- aqueous cleavage of the Si-O bond of SiF2-O in the ring SiF2O(SiH2O)3 (a cluster model of SiO2) by HF, 3 added explicit waters, c(etchant) = 1 mol/L, along the associative path: ωB97M-V/SMD//B3LYP-D4 (remark: this method missed its lab check) electronic energy of the reactant complex relative to the separated reactants -36.9 kJ/mol, electronic energy of the first transition state relative to the separated reactants (Si-F forms and H transfer) -37.0 kJ/mol, electronic energy of the first intermediate relative to the separated reactants (adduct) -59.7 kJ/mol, electronic energy of the second transition state relative to the separated reactants (Si-O forms) -24.2 kJ/mol, electronic energy of the second intermediate relative to the separated reactants (adduct) -45.9 kJ/mol, electronic energy of the third transition state relative to the separated reactants (H transfer) -42.9 kJ/mol
- Si-C bond breaking by F⁻(aq) in SiCN modeled as a Si(NH2)3-CH2SiH3 cluster, 3 added explicit waters, c(etchant) = 1 mol/L, along the associative path: ωB97M-V/SMD//B3LYP-D4 (remark: this method missed its lab check) electronic energy of the reactant complex relative to the separated reactants -40.9 kJ/mol, electronic energy of the first transition state relative to the separated reactants (Si-F forms) -9.6 kJ/mol, electronic energy of the intermediate relative to the separated reactants (adduct) -23.9 kJ/mol, electronic energy of the second transition state relative to the separated reactants (Si-C breaks and H transfer) 81.0 kJ/mol, electronic energy of the product complex relative to the separated reactants -117.1 kJ/mol
- Si–Si bond breaking by HF attack on SiH2(SiH3)-SiH3 in water (cluster model for Si), no further explicit waters, etchant at 1 mol/L, direct path with no adduct: ωB97M-V/SMD//B3LYP-D4 (remark: this method missed its lab check) electronic energy of the reactant complex relative to the separated reactants -5.5 kJ/mol, electronic energy of the transition state relative to the separated reactants (Si-F forms, Si-Si breaks and H transfer) 160.3 kJ/mol, electronic energy of the product complex relative to the separated reactants -108.6 kJ/mol
- aqueous cleavage of the Hf-O bond of Hf(OH)3-OY(OH)2(H2O) (a cluster model of doped or mixed HfO2) by HF2⁻, 3 additional explicit waters, etchant concentration 1 mol/L, via initial coordination of the entering group to the metal: ωB97M-V/SMD//B3LYP-D4 (remark: this method missed its lab check; includes the metal's uptake of water; the metal may hold too few waters; forms with a further bridge, which can be much lower, were left out) electronic energy of the reactant complex relative to the separated reactants -192.6 kJ/mol, electronic energy of the first transition state relative to the separated reactants (Hf-F forms) -174.3 kJ/mol, electronic energy of the first intermediate relative to the separated reactants (with the bond whole and a new group other than water on the metal) -240.6 kJ/mol, electronic energy of the second transition state relative to the separated reactants (H transfer) -192.1 kJ/mol, electronic energy of the second intermediate relative to the separated reactants (with the bond whole and a new group other than water on the metal) -205.7 kJ/mol, electronic energy of the product complex relative to the separated reactants -229.7 kJ/mol
- HF attack on a Sc(OH)2(H2O)-OSc(OH)2(H2O) cluster representing Sc2O3 with Sc–O bond rupture in aqueous medium, 3 additional explicit waters, etchant concentration 1 mol/L, via initial coordination of the entering group to the metal: ωB97M-V/SMD//B3LYP-D4 (remark: this method missed its lab check; includes the metal's uptake of water; the metal may hold too few waters; forms with a further bridge, which can be much lower, were left out) electronic energy of the reactant complex relative to the separated reactants -161.5 kJ/mol, electronic energy of the first transition state relative to the separated reactants (Sc-F forms) -139.8 kJ/mol, electronic energy of the first intermediate relative to the separated reactants (with the bond whole and a new group other than water on the metal) -207.7 kJ/mol, electronic energy of the second transition state relative to the separated reactants (2 H transfers) -139.8 kJ/mol, electronic energy of the second intermediate relative to the separated reactants (with the bond whole and a new group other than water on the metal) -166.9 kJ/mol, electronic energy of the third transition state relative to the separated reactants (Sc-O breaks) -153.3 kJ/mol
- H3O⁺-mediated Ga–Sb bond hydrolysis in GaCl2(H2O)–SbH2 (GaSb cluster model) in aqueous solution, 3 extra explicit H2O, [etchant] = 1 M, hydrolysis pathway: ωB97M-V/SMD//B3LYP-D4 (remark: this method missed its lab check; includes the metal's uptake of water; the metal may hold too few waters) electronic energy of the reactant complex relative to the separated reactants -48.5 kJ/mol, electronic energy of the first transition state relative to the separated reactants (2 H transfers) 35.3 kJ/mol, electronic energy of the intermediate relative to the separated reactants (with the bond whole and no new group other than water on the metal) -2.2 kJ/mol, electronic energy of the second transition state relative to the separated reactants (Ga-Sb breaks) 13.7 kJ/mol, electronic energy of the product complex relative to the separated reactants -26.7 kJ/mol
- aqueous-phase Si–O bond scission in the SiO2 cluster model Si(OSiH3)3-OH by HF in the presence of HCl, 3 additional explicit water molecules, 1 M preassociated etchant, associative pathway: ωB97M-V/SMD//B3LYP-D4 (remark: this method missed its lab check) electronic energy of the reactant complex relative to the separated reactants -48.2 kJ/mol, electronic energy of the first transition state relative to the separated reactants (Si-F forms and H transfer) -20.4 kJ/mol, electronic energy of the first intermediate relative to the separated reactants (adduct) -31.4 kJ/mol, electronic energy of the second transition state relative to the separated reactants (H transfer) -35.9 kJ/mol, electronic energy of the second intermediate relative to the separated reactants (adduct) -42.3 kJ/mol, electronic energy of the third transition state relative to the separated reactants (H transfer) -25.8 kJ/mol
- aqueous cleavage of the Si-H bond of SiH-H on an edge of a ten-atom cage cut from silicon and capped with H, as on a (100) face (a cluster model of silicon) by HF2⁻, 3 added explicit waters, c(etchant) = 1 mol/L, along the associative path: ωB97M-V/SMD//B3LYP-D4 (remark: this method missed its lab check) electronic energy of the reactant complex relative to the separated reactants -22.3 kJ/mol, electronic energy of the intermediate relative to the separated reactants (adduct) -3.5 kJ/mol, electronic energy of the second transition state relative to the separated reactants (Si-H breaks and H transfer) 37.3 kJ/mol, electronic energy of the product complex relative to the separated reactants -88.7 kJ/mol